[r2SCAN+rVV10] PdTe2 [P-3m1]: shear modulus = 27 GPa, tensile modulus = 71 GPa
[r2SCAN+rVV10] Zr15N16 [P-1]: shear modulus = 159 GPa, tensile modulus = 393 GPa
[r2SCAN] Ni5Be3 [P4/mmm]: shear modulus = 112 GPa, tensile modulus = 284 GPa
[r2SCAN+rVV10] Y2ZrPd3Al3 [Amm2]: shear modulus = 39 GPa, tensile modulus = 106 GPa